First-principles data

| crystal | space group | case | theory | remark | result |
|---|---|---|---|---|---|
| dissociation of adsorbed CH2N into CH2* and N* on Al-terminated ZrAl3(110) (D0₂₃ structure) | - | - | harmonic transition-state theory on optB88-vdW//rev-vdW-DF2 | the same calculation in rev-vdW-DF2 missed its lab check on barriers | log10 of the forward rate constant in s⁻¹ at 200 °C 0.6; log10 of the forward rate constant in s⁻¹ at 300 °C 2.9; log10 of the forward rate constant in s⁻¹ at 400 °C 4.5; log10 of the reverse rate coefficient in s⁻¹ per surface site at 300 °C, for unit coverages of the reacting species -4.6 |
| theta-Al2O3 | C2/m | N on O's site next to interstitial H, charge -1, spin 1/2, on the O site with 3 Al at a mean 1.83 Å, about Cs symmetry, nucleus: Al with 6 O at 1.78 to 2.03 Å, 4.69 Å from the atom with the most spin | r2SCAN on HSE06 geometries | this charge is never the stable one; the isotropic part lacks core polarization | isotropic ²⁷Al HFCC 78.5 MHz; axial part b of the aluminum-27 hyperfine interaction (A∥ = A_iso + 2b) 2.46 MHz |